At the vdW-DF level, tetragonal PtIrAl$_{2}$ [I$\bar{4}$m2] shows a mean density of states in a window of roughly ±0.2 eV centred on E$_{F}$ of 0.459 states/eV per atom and a mean magnitude of the group velocity on the Fermi surface of 5.188 10⁵ m/s.
At the PET-OMat-S (machine-learned potential) level, orthorhombic copper germanium telluride (Cu$_{2}$GeTe$_{3}$) [Imm2] shows an E$_{form}$ of -0.10 eV/atom. As measured, Cu2GeTe3 (phase not stated) has a formation enthalpy of -92 kJ/mol, or -0.159 eV/atom (298 K, EMF).
At the HSE06 level, Ag2Sc2S3Se [C2] (+2% biaxial strain in the (001) plane) shows a calculated bandgap energy of 2.70 eV.
According to r2SCAN+D3(BJ), HfMo2O8 [P-3m1] has an electron band mass of 0.91 m0.
According to r2SCAN, rhombohedral RbTlBa$_{2}$Br$_{6}$ [R3] (lattice parameters set to KTlBa$_{2}$Br$_{6}$ values) (remark: without LO-TO splitting) has a top zone-centre optical mode of 135 cm⁻¹.
At the HSE06 level, CaSnWO6 [P312] shows a calculated bandgap energy of 4.12 eV.
At the PBEsol level, monoclinic Ca$_{4}$H$_{6}$BrCl [C2/m] ((010)-plane biaxial strain: +1.5%, cell clamped out of plane) shows a calculated bandgap energy of 1.37 eV.
At the HISS level, tetragonal CaTiPt$_{2}$Ge [I$\bar{4}$m2] shows a calculated bandgap energy of 0.00 eV.
According to optB88-vdW, ZrSn2S4Se2 [P3m1] has a calculated lowest direct band-gap energy E$_{dir}$ of 1.117 eV.
According to LDA, tetragonal GdCo$_{2}$Ge$_{2}$ [I4/mmm] (remark: not the ground state) has a mean density of states in a window of roughly ±0.2 eV centred on E$_{F}$ of 0.727 states/eV per atom, a spin polarization around the Fermi energy of 2.95 % and a largest local magnetic moment (spin contribution) of 6.892 μB.
According to HSE06, cubic LuCo$_{4}$Ga [F$\bar{4}$3m] has a calculated bandgap energy of 0.00 eV.
At the GFN1-xTB (tight binding) level, B2NP [P-4m2] shows a reciprocal of the direction-averaged inverse hole effective mass of 0.402 m0, a Hill shear modulus of 190.8 GPa, a Young's modulus (Voigt–Reuss–Hill average) of 450.6 GPa, an elastic stiffness constant C$_{11}$ of 512.4 GPa and an elastic stiffness constant C$_{12}$ of 48.36 GPa.